Simulation summary

compound; symmetry; system; theory; mean outward shift of the defect site's first shell of neighbours [Å]; largest shift of a host atom [Å]
Al2PAs; R3m; neutral missing P atom (VP), under +1.2% of biaxial strain in the (0001) plane ({111} on the underlying cubic axes), 28-atom cell; DFT-PBEsol; -0.159; 0.581
Te6O11Br2; Cmcm; neutral missing O atom (VO) (site 1 of 4), 38-atom cell; PBE+D3(BJ); -0.145; 0.155
Zn2Sn3O8; P6_3mc; neutral missing Zn atom (VZn) (4-fold site), 26-atom cell; DFT (r2SCAN); 0.124; 0.165
Ba3SrMo4O16; P1; neutral missing O atom (VO) (site 7 of 16), 24-atom cell; DFT-PBEsol; 0.103; 0.295
ScAlN2; P-4m2; neutral missing Sc atom (VSc), 32-atom cell; DFT-PBE; 0.178; 0.235
Ti4Pt3NiSi8; Pm; neutral missing Ti atom (VTi) (next to 2 Pt and 6 Si), 32-atom cell; DFT-PBE; -0.208; 0.619
Cd5S3Se2; Cm; neutral missing Se atom (VSe) (site 2 of 2), 30-atom cell; DFT (r2SCAN); -0.351; 0.554
InGa6AlN8; Pm; neutral missing N atom (VN) (site 8 of 8), 32-atom cell; DFT-PBEsol; -0.026; 0.119
alpha-PbO2-type ZnF2; -; neutral missing F atom (VF), 24-atom cell; DFT (r2SCAN); -0.077; 0.224
ZrWCB; R3m; neutral W on the Zr site (WZr), 28-atom cell; DFT-PBE; -0.066; 0.087
ReSTe; I-4m2; neutral S-on-Re antisite, 24-atom cell; DFT-PBE; -0.236; 0.265
Nb2CN; Imma; neutral N-on-C antisite (site 2 of 2), 32-atom cell; DFT (r2SCAN); 0.076; 0.085
MgZnGe2O6; R3; neutral Ge-on-Mg antisite, 40-atom cell; DFT-PBEsol; 0.102; 0.119
CuPt-ordered Ga2PAs; R3m; neutral P-on-Ga antisite (next to 1 Ga and 3 P), 28-atom cell; DFT-PBE; 0.033; 0.143
Zr4CN; Cmmm; neutral C vacancy, 24-atom cell; DFT-PBEsol; 0.033; 0.051
Hf2Zr3CN4; Cm; neutral Zr vacancy (site 1 of 3), 30-atom cell; DFT (r2SCAN); 0.107; 0.123
GeSi7; R3m; neutral missing Si atom (VSi) (site 6 of 7), 32-atom cell; DFT-PBEsol; -0.128; 0.392
Hf3TiO8; C222; neutral missing Hf atom (VHf) (site 2 of 2), 36-atom cell; DFT-PBE; 0.235; 0.498
Ga2PSb; R3m; neutral Ga-on-Sb antisite (site 1 of 2), 32-atom cell; DFT-PBE; -0.145; 0.156
ScInAl2N4; P2/m; neutral missing N atom (VN) (next to 3 Al, 2 In and 1 Sc), 32-atom cell; DFT-PBEsol; 0.040; 0.191
Na3As; P6_3/mmc; neutral Na on the As site (NaAs), 24-atom cell; DFT-PBEsol; 0.152; 0.190
TiCuAl; P3m1; neutral missing Ti atom (VTi), 27-atom cell; DFT-PBE; -0.004; 0.056
SiGe; Pm; neutral Si on the Ge site (SiGe) (site 3 of 4), 32-atom cell; DFT-PBEsol; -0.038; 0.041
corundum (Al2O3); -; neutral missing O atom (VO), 40-atom cell; DFT-PBE; -0.041; 0.108